Simulation summary

According to r²SCAN, Y8PdGa2 (space group C2/m) has an Y 4d partial density of states at the Fermi level per eV per Y atom of 0.82, a Pd 4d partial density of states at the Fermi level per eV per Pd atom of 0.20, a Ga 4s partial density of states at the Fermi level per eV per Ga atom of 0.014 and a Ga 4p partial density of states at the Fermi level per eV per Ga atom of 0.23.
According to r2SCAN+rVV10, Y5Te5Se2 (space group C2/m) has an Y 4d partial density of states at the Fermi level per eV per Y atom of 0.32, a Te 5s partial density of states at the Fermi level per eV per Te atom of 0.002, a Te 5p partial density of states at the Fermi level per eV per Te atom of 0.033 and a Se 4p partial density of states at the Fermi level per eV per Se atom of 0.018.
According to r²SCAN, Sc5Ag4Si6 (space group Immm) has a Sc 3d partial density of states at the Fermi level per eV per Sc atom of 0.85, an Ag 4d partial density of states at the Fermi level per eV per Ag atom of 0.060 and a Si 3p partial density of states at the Fermi level per eV per Si atom of 0.16.
According to r²SCAN, CaNiIn4 (space group Pmma) has a Ca 3d partial density of states at the Fermi level per eV per Ca atom of 0.25, a Ni 3d partial density of states at the Fermi level per eV per Ni atom of 0.54, an In 5s partial density of states at the Fermi level per eV per In atom of 0.12 and an In 5p partial density of states at the Fermi level per eV per In atom of 0.20.
According to r²SCAN, Ti5Ta2Co2Zn (space group P4/mbm) has a Ti 3d partial density of states at the Fermi level per eV per Ti atom of 0.60, a Ta 5d partial density of states at the Fermi level per eV per Ta atom of 1.04, a Co 3d partial density of states at the Fermi level per eV per Co atom of 0.33 and a Zn 3d partial density of states at the Fermi level per eV per Zn atom of 0.013.
According to r²SCAN, Zr2NbCu (space group P4/mmm) has a Zr 4d partial density of states at the Fermi level per eV per Zr atom of 1.09, a Nb 4d partial density of states at the Fermi level per eV per Nb atom of 1.15 and a Cu 3d partial density of states at the Fermi level per eV per Cu atom of 0.17.
At the r²SCAN level, hexagonal uranium sesquinitride shows a U 6d partial density of states at the Fermi level per eV per U atom of 0.053, a U 5f partial density of states at the Fermi level per eV per U atom of 0.80 and a N 2p partial density of states at the Fermi level per eV per N atom of 0.013.
According to r²SCAN, SrPdIn3 (space group I4mm) has a Sr 4d partial density of states at the Fermi level per eV per Sr atom of 0.42, a Pd 4d partial density of states at the Fermi level per eV per Pd atom of 0.21, an In 5s partial density of states at the Fermi level per eV per In atom of 0.059 and an In 5p partial density of states at the Fermi level per eV per In atom of 0.40.
At the r²SCAN level, Zr6CuZn5 (space group Immm) shows a Zr 4d partial density of states at the Fermi level per eV per Zr atom of 0.85, a Cu 3d partial density of states at the Fermi level per eV per Cu atom of 0.22 and a Zn 3d partial density of states at the Fermi level per eV per Zn atom of 0.009.
According to r²SCAN, FeCo3Al2 (space group P4/mmm) has a Fe 3d partial density of states at the Fermi level per eV per Fe atom of 0.084, a Co 3d partial density of states at the Fermi level per eV per Co atom of 0.23 and an Al 3p partial density of states at the Fermi level per eV per Al atom of 0.10.
According to r²SCAN, LaCo2Zn (space group R3m) has a La 5d partial density of states at the Fermi level per eV per La atom of 0.94, a La 4f partial density of states at the Fermi level per eV per La atom of 0.081, a Co 3d partial density of states at the Fermi level per eV per Co atom of 0.31 and a Zn 3d partial density of states at the Fermi level per eV per Zn atom of 0.012.
According to r2SCAN+rVV10, Ca8BiAs5 (space group I-4) has a Ca 3d partial density of states at the Fermi level per eV per Ca atom of 0.25, a Bi 6s partial density of states at the Fermi level per eV per Bi atom of 0.004, a Bi 6p partial density of states at the Fermi level per eV per Bi atom of 2.21, an As 4s partial density of states at the Fermi level per eV per As atom of 0.006 and an As 4p partial density of states at the Fermi level per eV per As atom of 0.84.
According to r²SCAN, La3Al (space group Pmmn) has a La 5d partial density of states at the Fermi level per eV per La atom of 1.05, a La 4f partial density of states at the Fermi level per eV per La atom of 0.13 and an Al 3p partial density of states at the Fermi level per eV per Al atom of 0.30.
At the r²SCAN level, Cu2Zn (space group I41/amd) shows a Cu 3d partial density of states at the Fermi level per eV per Cu atom of 0.090 and a Zn 3d partial density of states at the Fermi level per eV per Zn atom of 0.007.
At the r²SCAN level, LaCo2GaC (space group Cmcm) shows a La 5d partial density of states at the Fermi level per eV per La atom of 0.41, a La 4f partial density of states at the Fermi level per eV per La atom of 0.060, a Co 3d partial density of states at the Fermi level per eV per Co atom of 0.99, a Ga 4s partial density of states at the Fermi level per eV per Ga atom of 0.020, a Ga 4p partial density of states at the Fermi level per eV per Ga atom of 0.24 and a C 2p partial density of states at the Fermi level per eV per C atom of 0.24.
According to r²SCAN, Sr2Cu5Au12 (space group R-3m) has a Sr 4d partial density of states at the Fermi level per eV per Sr atom of 0.28, a Cu 3d partial density of states at the Fermi level per eV per Cu atom of 0.087 and an Au 5d partial density of states at the Fermi level per eV per Au atom of 0.073.
According to r²SCAN, Mg3PdIn3Ge2 (space group P-62m) has a Pd 4d partial density of states at the Fermi level per eV per Pd atom of 0.047, an In 5s partial density of states at the Fermi level per eV per In atom of 0.041, an In 5p partial density of states at the Fermi level per eV per In atom of 0.15, a Ge 4s partial density of states at the Fermi level per eV per Ge atom of 0.014 and a Ge 4p partial density of states at the Fermi level per eV per Ge atom of 0.35.
According to r²SCAN, TaVWMo3 (space group P21/m) has a Ta 5d partial density of states at the Fermi level per eV per Ta atom of 0.40, a V 3d partial density of states at the Fermi level per eV per V atom of 0.66, a W 5d partial density of states at the Fermi level per eV per W atom of 0.29 and a Mo 4d partial density of states at the Fermi level per eV per Mo atom of 0.35.
According to r²SCAN, La2Pd6SiB (space group R-3m) has a La 5d partial density of states at the Fermi level per eV per La atom of 0.78, a La 4f partial density of states at the Fermi level per eV per La atom of 0.090, a Pd 4d partial density of states at the Fermi level per eV per Pd atom of 0.41, a Si 3p partial density of states at the Fermi level per eV per Si atom of 1.44 and a B 2p partial density of states at the Fermi level per eV per B atom of 0.42.
According to r²SCAN, Ba2Ir7O18 (space group P-1) has a Ba 5d partial density of states at the Fermi level per eV per Ba atom of 0.049, an Ir 5d partial density of states at the Fermi level per eV per Ir atom of 0.71 and an O 2p partial density of states at the Fermi level per eV per O atom of 0.23.
According to r²SCAN, Mg8AgAl2 (space group Immm) has an Ag 4d partial density of states at the Fermi level per eV per Ag atom of 0.026 and an Al 3p partial density of states at the Fermi level per eV per Al atom of 0.52.
At the r²SCAN level, Y11Cu4Zn9 (space group Cmmm) shows an Y 4d partial density of states at the Fermi level per eV per Y atom of 0.99, a Cu 3d partial density of states at the Fermi level per eV per Cu atom of 0.068 and a Zn 3d partial density of states at the Fermi level per eV per Zn atom of 0.012.
According to r²SCAN, AgGaAl (space group C2/m) has an Ag 4d partial density of states at the Fermi level per eV per Ag atom of 0.057, a Ga 4s partial density of states at the Fermi level per eV per Ga atom of 0.10, a Ga 4p partial density of states at the Fermi level per eV per Ga atom of 0.24 and an Al 3p partial density of states at the Fermi level per eV per Al atom of 0.24.
At the r²SCAN level, Hf3V8Al (space group R3m) shows a Hf 5d partial density of states at the Fermi level per eV per Hf atom of 0.97, a V 3d partial density of states at the Fermi level per eV per V atom of 1.01 and an Al 3p partial density of states at the Fermi level per eV per Al atom of 0.19.